[GGA-PBEsol] H-passivated Si₀.₅Ge₀.₅(100)-2×1 surface with one H atom per dimer atom, band of the symmetric C-H stretch of CH3 bonded to N (2 modes per cell) at the reacting site after the step Si-H* + Hf(NEtMe)4 → Si-Hf(NEtMe)3* + HNEtMe, 1.2 nm² cell (remark: one random arrangement of the alloy; the product may have lower forms): harmonic wavenumber (intensity-weighted mean) = 2851 cm-1
[rev-vdW-DF2] otherwise H-terminated Si(111), band of the antisymmetric deformation of BH3 bonded to Si (the higher in wavenumber of 2 such; one mode per cell) at the reacting site after the step B2H6(g) → BH3* + BH3(g) (at two neighbouring top atoms (bare Si and bare Si)), 1.2 nm² cell (remark: the product may have lower forms): harmonic wavenumber = 1084 cm-1
[HSE06 at r2SCAN's lattice] wurtzite gallium mononitride (P6₃mc), Be-vacancy pair (Be_Ga–V_N), charge 0, C3v symmetry, local vibrational mode: the 2nd highest of 3, 2-fold degenerate, in a phonon gap (remark: its lab check passed, but had no case like this): harmonic wavenumber = 456 cm-1
[GGA-PBEsol] adsorbate-free Ir(111), band of the symmetric C-H stretch of CH3 bonded to Ga (2 modes per cell) at the reacting site after the step GaMe3 → GaMe2* + Me*, 1.0 nm² cell (remark: such values missed their lab check in r2SCAN+rVV10; the product may have lower forms): harmonic wavenumber (intensity-weighted mean) = 2941 cm-1